DFT-LDA run on single NbOCl₂ sheet adopting the NbOI₂ crystal structure, at +4% strain along the metal-oxygen chain axis with the other axis held, in a form with the cell's two metals shifted opposite ways, on the polar form's lattice (remark: not checked against measurements) finished: energy change on going from the polar form to this one = 20.58 meV per 8-atom cell
scalar-relativistic ωB97M-V run on an isolated pair of neutral S and Kr atoms, lowest electronic state found, relative to the separate atoms (remark: not checked against measurements) finished: pair potential V(r) at r = 0.5 Å = 1157.4 eV, pair potential V(r) at r = 0.6 Å = 648.6 eV, pair potential V(r) at r = 0.7 Å = 396.4 eV, pair potential V(r) at r = 0.8 Å = 260.0 eV, pair potential V(r) at r = 0.9 Å = 174.8 eV, pair potential V(r) at r = 1 Å = 117.5 eV
rev-vdW-DF2 run on Si(110) slab with H atoms on the remaining surface sites, band of the scissor of PH2 bonded to Si (one mode per cell) at the reacting site after the step PH3(g) → PH2* + H* (at two bonded surface atoms (bare Si and bare Si)), in-plane cell area of 1.3 nm² (remark: the product may have lower forms) finished: wave number (harmonic) = 1045 1/cm
transition-state theory on rev-vdW-DF2//r²SCAN+rVV10 run on methylated a-SiO₂ representing SiOCH, with surface densities of 2.8 nm⁻² for Si-CH₃ and 1.4 nm⁻² for OH, reaction Ru(tmm)(CO)3 → Ru(tmm)(CO)2* + CO (Ru(tmm)(CO)3 = tricarbonyl(trimethylenemethane)ruthenium) at a full inhibitor layer of butyltrihydroxysilane (bound by Si(nBu)(OH)3 → SiC4H11O3* + H*; 2.8 per nm²), 1.45 nm² slab cell, gas phase at 10 Pa (remark: not checked against measurements; a surface atom is drawn up, over an unknown barrier; an unconfirmed saddle; one patch of a glass that a learned potential made; the slab may have a lower form; with estimated vibrations) finished: lg(k/s⁻¹) for the reaction starting from the adsorbed state, 250 °C = -8.1